DFT results

Task: estimate the PBEsol result for calcite-type iron(II) carbonate (fixed MgCO₃ cell).
Answer: density of states within about 0.2 eV of the Fermi level 0.918 states/eV per atom, spin polarisation near the Fermi level -100 % and largest spin moment on one atom 3.385 μB
Measurements on unstrained FeCO3 (calcite type, R-3c) find an ordered moment of 5 μB (for Fe, neutron diffraction).

Task: estimate the r2SCAN result for a nanosheet of ordered W₀.₅Mo₀.₅S₂ (fixed WMoSe₄ cell).
Answer: ionization potential 5.75 eV

Task: estimate the rigid-ion Morse (force field) result for Ba2ZrTiO6 (P4/mmm) (+2% biaxial strain in the (001) plane).
Answer: volume 14.1 Å³/atom

Q: What does vdW-DF2 give for hexagonal BrPTi (P-6m2) (under biaxial strain of -1.5% in the (0001) plane)?
A: The volume is 25.0 Å³/atom.

Task: estimate the WC result for cubic AgAl₃ (Pm-3m).
Answer: volume 16.5 Å³/atom

Q: What does PBEsol give for NbVN2 (P-6m2) (remark: doubtful)?
A: The density of states within about 0.2 eV of the Fermi level is 0.154 states/eV per atom.

Q: What does PBE give for monoclinic Fe₄MnNi₁₁ (Cm) (under biaxial strain of +2.4% in the (010) plane)?
A: The density of states within about 0.4 eV of the Fermi level is 1.014 states/eV per atom, the spin polarisation near the Fermi level is -49.31 %, the largest spin moment on one atom is 3.120 μB, the energy relative to the unstrained cell is 7.593 meV/atom and the mean in-plane stress, positive in tension is 4.138 GPa.

Q: What does MACE-MPA-0 (machine-learned potential) give for orthorhombic MnNi₂Pt (Pmmm)?
A: The bulk modulus is 181 GPa.